First-principles data

We ran rev-vdW-DF2//r2SCAN+rVV10 on the reaction O-H* + Ge2H6 → O-GeH2(GeH3)* + H2 on amorphous SiO2 with 4.1 OH per nm² (1.45 nm² cell) (remark: r2SCAN+rVV10 missed its lab check on barriers; one patch of a glass that a learned potential made; the slab has a lower form) and found that its reaction barrier from the adsorbed state is 1.64 eV and its ΔE<sub>TS</sub> (vs. separated reactants) is 1.11 eV.

When the etch step (*N)2(*NH)SiBr + HF(g) → (*N)2SiBrF···*NH2 (HF adding across the Si-N back bond (to *NH)) on β-Si3N4(0001) with 6.0 NH2 and 6.0 NH per nm² (1.50 nm² cell) is calculated with HSE06-D3(BJ)//r2SCAN+rVV10 with a ωB97M-V cluster correction (remark: r2SCAN+rVV10 missed its lab check on barriers; a higher saddle may lie on the way), the activation energy E<sub>a</sub> with respect to the adsorbed reactant state is 1.56 eV and the transition state energy E<sub>TS</sub> referenced to the free reactants is 0.93 eV.

When the reaction GeH4(g) → GeH3* + H* (dissociative adsorption) at the two atoms of one dimer (bare Ge and bare Ge) on clean Si0.5Ge0.5(001)-2×1, strained to the lattice of Si (−2.0%) (2.36 nm² cell) is calculated with RPBE//r2SCAN+rVV10 (remark: r2SCAN+rVV10 missed its lab check on barriers; one random arrangement of the alloy), the energy barrier measured from the adsorbed state is 0.76 eV, the relative energy of the transition state (zero = separated reactants) is 0.82 eV, the activation energy for the back reaction is 1.74 eV and the effective energy barrier (largest climb from any state to any later state on the path) is 0.82 eV.

When the reaction SiCl3* + H* → SiCl2* + HCl(g) (elimination from an adsorbed fragment; the group's Cl leaves with the other site's H) at neighbouring atoms of two dimers in one row (Si-SiCl3 and Si-H) on otherwise H-covered Si(001)-2×1 (2.36 nm² cell) is calculated with HSE06-D3(BJ)//r2SCAN+rVV10 (remark: not checked against measurements; a lower path may exist), the activation energy E<sub>a</sub> is 3.30 eV.